Simulation summary

Hf2CuSn (P4/mmm) by HSE12s → Debye temperature from elastic constants 252.8 K
ScSeCl (F-43m, no. 216) by HSE06 → calculated smallest valence-to-conduction band gap at the same k-point 2.388 eV, median energy of optical transitions 5.382 eV